Computed values

formula  symmetry  system  functional  theoretical band gap [eV]  expt.
AsI3  -  sheet  HSE  2.87  -
Ta2NbMoC4  C2/m  -1.5% (100) biaxial strain  GGA-PBEsol  0.00  -
Hf3P2S3  P-62m  -  GGA-PBEsol  0.00  -
hexagonal InGaO3  P63/mmc  -  HSE06@PBE  3.13  InGaO3 (β-Ga2O3 type, C2/m): band gap 3.3 eV (approximate)
HfZrO4  P-4m2  +1.6% biaxial strain in the (110) plane  GW (G0W0@PBE)  5.84  -
Nd2O2Se  P-3m1  -2% biaxial strain in the (0001) plane  r²SCAN  1.27  -
MgSc2O4  Fd-3m  -  PW91  3.83  -
MgCd2S3  P63mc  at p = 6 GPa  LDA  1.58  -